r²SCAN run on undercoordinated Si site (three C neighbors, one dangling bond) to which H has been added near the boundary between Al2O3 and 4H-SiC(0001), 0.9 Å inside 4H-SiC from interface 1, Al2O3/4H-SiC on the (0001) Si face (remark: one site in one model; a lower structure may be missing; the same calculation in HSE06 missed its lab check) finished: reaction energy ΔE for passivation with H2 molecules as the atom reservoir (ΔE < 0 if exothermic, E_F at midgap in 4H-SiC) = -1.59 eV
r²SCAN run on ZnO in the P63mc structure containing 5.9×10²⁰ gallium impurities per cubic centimeter on 1.39% of the zinc lattice positions, periodic neutral impurities, r2SCAN lattice of the undoped host, spin-orbit coupling neglected (remark: not checked against measurements) finished: shift of the lowest VBM sublevel (doped − undoped) = -0.267 eV, spectral weight of the lowest VBM-derived level = 10 %, energy shift upon doping of the second-lowest component of the split valence band maximum = 0.007 eV, second-lowest-sublevel spectral weight of the split valence band edge E_v = 86 %